AgCr2BiCl8 (space group No. 97) by PBEsol+U (remark: not the ground state) → electron effective mass 1.60 m_e
KInRuH6 (space group No. 149) by mTASK → electron effective mass 0.85 m_e
Sr3In4O9 (space group No. 146) by r²SCAN → electron effective mass 0.30 m_e
NaLi4NBr2 (space group No. 166) by HSE → electron effective mass 0.34 m_e